compound	system	theory	remark	result
clean distorted cubic-phase TaN(100)	full inhibitor layer of bis(dimethylamino)dimethylsilane (bound by SiMe2(NMe2)2 → SiC4H12N* + C2H6N*), 1.3 molecules per nm² in a 1.54 nm² surface cell	rev-vdW-DF2//r²SCAN+rVV10	r2SCAN+rVV10 missed its lab check on layers' densities and losses; its electronic state is in doubt	mean reaction energy per molecule -2.13 eV
bare ruthenium(0001)	bis(cyclopentadienyl)dimethylhafnium adsorbed on a full inhibitor layer of (dimethylamino)trimethylsilane (bound by SiMe3(NMe2) → SiC5H14N* + ½ H2; 1.9 per nm²), less one molecule per cell,, 1.57 nm² supercell	r²SCAN+rVV10	not checked against measurements; the inhibitors move aside, over an unknown barrier	molecular adsorption energy (negative if bound) -1.62 eV
TiN(111) fully covered by F atoms sitting where the next N layer would be	tetrakis(dimethylamido)hafnium adsorbed, surface cell area 0.93 nm², p = 10 Pa	transition-state theory on r²SCAN+rVV10	not checked against measurements	log10 of the equilibrium fractional coverage by the intact molecule, ignoring reactions (250 °C) -9.9
amorphous MoO₃ slab with a surface OH density of 4.1 per nm², modeling the native oxide on molybdenum	H2O adsorbed on a full inhibitor layer of acetic acid (bound by AcOH + OH* → C2H3O2* + H2O; 4.1 per nm²), 1.46 nm² supercell	r²SCAN+rVV10	this method missed its lab check on layers' densities and losses; one patch of a glass that a learned potential made	molecular adsorption energy (negative if bound) -0.46 eV
surface-hydroxylated (1̄11)-oriented monoclinic HfO₂ carrying 2.3 terminally bound and 2.3 bridged OH per nm²	reaction [C4H9S]* + MoO2Cl2 → Cl* + [C4H9S]MoO2Cl at a full inhibitor layer of butanethiol (bound by BuSH + OH* → C4H9S* + H2O; 3.8 per nm²), surface cell area 1.31 nm², p = 10 Pa	transition-state theory on HSE06-D3(BJ)//r²SCAN+rVV10	not checked against measurements; a higher saddle may lie on the way; in the adsorbed product the ligand only bridges to the surface; no saddle was found; the products lie above the transition state; with estimated vibrations	log10 of the net rate per site in s⁻¹, ignoring competing reactions (250 °C) 1.3; log10 of the net rate per site in s⁻¹, ignoring competing reactions (400 °C) 2.3; log10 of the net rate per site in s⁻¹, ignoring competing reactions (550 °C) 2.9
amorphous SiO₂ with 4.1 OH per 100 Å² of surface	reaction O-H* + Mo(MeCp)(CO)2(NO) → O-Mo(CO)2(NO)* + MeCpH (Mo(MeCp)(CO)2(NO) = dicarbonyl(methylcyclopentadienyl)(nitrosyl)molybdenum) at a full inhibitor layer of acetic acid (bound by AcOH + OH* → C2H3O2* + H2O; 3.4 per nm²), less one molecule per cell,, surface cell area 1.45 nm², p = 10 Pa	transition-state theory on optB88-vdW//r²SCAN+rVV10	not checked against measurements; a higher saddle may lie on the way; an unconfirmed saddle; one patch of a glass that a learned potential made; the slab has a lower form; with estimated vibrations	log10 of the rate constant of the reaction from the adsorbed state in s⁻¹ (250 °C) -2.2
bare copper(110)	MoO2Cl2 adsorbed on a full inhibitor layer of butanethiol (bound by BuSH → C4H9S* + ½ H2; 5.6 per nm²), 1.08 nm² supercell	transition-state theory on optB88-vdW//r²SCAN+rVV10	not checked against measurements; with estimated vibrations	log10 of the rate constant of molecular desorption in s⁻¹ (250 °C) 13.0
bare tungsten(110)	WCl5 adsorbed on a full inhibitor layer of aniline (bound by aniline → C6H6N* + ½ H2; 2.7 per nm²), less one molecule per cell,, 1.48 nm² supercell	rev-vdW-DF2//r²SCAN+rVV10	not checked against measurements	molecular adsorption energy (negative if bound) -4.63 eV
amorphous Al2O3 with 7.2 OH per nm²	reaction O-[C5H10F3Si]* + MoCl5 → O-MoCl4* + [C5H10F3Si]Cl at a full inhibitor layer of (dimethylamino)dimethyl(3,3,3-trifluoropropyl)silane (bound by SiMe2(C2H4CF3)(NMe2) + H* → SiC5H10F3* + C2H7N; 1.8 per nm²), 1.11 nm² cell, gas at 10 Pa	transition-state theory on rev-vdW-DF2//r²SCAN+rVV10	not checked against measurements; a higher saddle may lie on the way; an unconfirmed saddle; one patch of a glass that a learned potential made; other bonds change too; the slab has a lower form; with estimated vibrations	log10 of the net rate per site in s⁻¹, ignoring competing reactions (250 °C) -7.9; log10 of the net rate per site in s⁻¹, ignoring competing reactions (400 °C) -6.7; log10 of the net rate per site in s⁻¹, ignoring competing reactions (550 °C) -5.9
bare Pt(111)	reaction [C5H4N]* + MoCl5 → Cl* + [C5H4N]MoCl4* at a full inhibitor layer of pyridine (bound by pyridine → C5H4N* + ½ H2; 4.2 per nm²), 1.67 nm² cell	r²SCAN+rVV10	not checked against measurements; from a constrained structure, not a true saddle; the adsorbed precursor is ionized, so this holds only at about one per cell	activation barrier (from the adsorbed state) 1.45 eV
bare Mo(110)	reaction Ta(NtBu)(NMe2)3 → C10H26N4Ta* + H* (by C-H scission; Ta(NtBu)(NMe2)3 = (tert-butylimido)tris(dimethylamido)tantalum) at a full inhibitor layer of aniline (bound by aniline → C6H6N* + ½ H2; 2.6 per nm²), 1.54 nm² cell, gas at 10 Pa	transition-state theory on rev-vdW-DF2//r²SCAN+rVV10	not checked against measurements; an unconfirmed saddle; other bonds change too; with estimated vibrations	log10 of the net rate per site in s⁻¹, ignoring competing reactions (150 °C) -17.3; log10 of the net rate per site in s⁻¹, ignoring competing reactions (250 °C) -15.2; log10 of the net rate per site in s⁻¹, ignoring competing reactions (350 °C) -13.7
hydroxylated (0001) surface of wurtzite ZnO with 5.6 bridging OH groups per nm²	reaction [C4H9S]* + HfCl4 → Cl* + [C4H9S]HfCl3* at a full inhibitor layer of butanethiol (bound by BuSH + OH* → C4H9S* + H2O; 5.5 per nm²), 1.44 nm² supercell	rev-vdW-DF2//r²SCAN+rVV10	not checked against measurements; the polar slab has an unscreened field; the top may be a constrained point on the way into the layer; the top of the way in, as none of the reaction's own was located	transition-state energy (relative to the separated reactants) 2.20 eV
clean NiAl(110) vs. a-SiO₂ with 4.1 OH/nm²	initial uptake of methoxo(methyl)bis(methylcyclopentadienyl)hafnium with no inhibitor, precursor partial pressure 10 Pa	transition-state theory on optB88-vdW//r²SCAN+rVV10 (no better than guessing on published processes)	r2SCAN+rVV10 missed its lab check on sticking probabilities; first steps on ideal surfaces, not a film's selectivity; one patch of a glass that a learned potential made; the reference surface relaxed to a lower form; the slab has a lower form; this approach missed its lab check on selectivity; uptake on NiAl(110) may be too high	log10 of the uptake rate on NiAl(110) over that on SiO2 (150 °C) -5.3; log10 of the uptake rate on NiAl(110) over that on SiO2 (250 °C) -5.7; log10 of the uptake rate on NiAl(110) over that on SiO2 (350 °C) -5.9
2×1-reconstructed Si(100) with both atoms of each dimer terminated by one H apiece	reaction NiCp2 → NiC10H10* (in which the surface's Si-Si bond parts; NiCp2 = bis(cyclopentadienyl)nickel), surface cell area 1.18 nm², p = 10 Pa	transition-state theory on optB88-vdW//r²SCAN+rVV10	r2SCAN+rVV10 missed its lab check on sticking probabilities; a spin crossing wasn't calculated; its electronic state is in doubt; with estimated vibrations	log10 of the net rate per site in s⁻¹, ignoring competing reactions (150 °C) -12.1; log10 of the net rate per site in s⁻¹, ignoring competing reactions (250 °C) -9.8; log10 of the net rate per site in s⁻¹, ignoring competing reactions (350 °C) -8.3; log10 of the net rate per site in s⁻¹, ignoring competing reactions (450 °C) -7.2
wz-CoO(0001) with 5.7 bridging OH nm⁻², as a model of the native oxide on cobalt	reaction O-H* + Ru(tmm)(CO)3 → O-Ru(CO)3(tmm·H)* (Ru(tmm)(CO)3 = tricarbonyl(trimethylenemethane)ruthenium) at a full inhibitor layer of (dimethylamino)trimethylsilane (bound by SiMe3(NMe2) + H* → SiC3H9* + C2H7N; 2.8 per nm²), less one molecule per cell,, surface cell area 1.40 nm², p = 10 Pa	transition-state theory on HSE06-D3(BJ)//r²SCAN+rVV10	not checked against measurements; the product can fall back, so it assumes a further step that takes 1 s; with estimated vibrations	log10 of the net rate per site in s⁻¹, ignoring competing reactions (150 °C) -24.6; log10 of the net rate per site in s⁻¹, ignoring competing reactions (250 °C) -22.5; log10 of the net rate per site in s⁻¹, ignoring competing reactions (350 °C) -21.1
amorphous Si₃N₄ functionalized with fluorine at 4.3 atoms/nm² and NH at 4.3 groups/nm²	(1-ethyl-1,4-cyclohexadiene)(ethylbenzene)ruthenium adsorbed, 1.16 nm² supercell	transition-state theory on HSE06-D3(BJ)//r²SCAN+rVV10	not checked against measurements; crowded by its periodic images; one patch of a glass that a learned potential made; the slab has a lower form	Arrhenius activation energy of molecular desorption (250 °C) 1.00 eV; log10 of the rate constant of molecular desorption in s⁻¹ (150 °C) 6.4; log10 of the rate constant of molecular desorption in s⁻¹ (250 °C) 8.7; log10 of the rate constant of molecular desorption in s⁻¹ (350 °C) 10.3; log10 of the rate constant of molecular desorption in s⁻¹ (450 °C) 11.3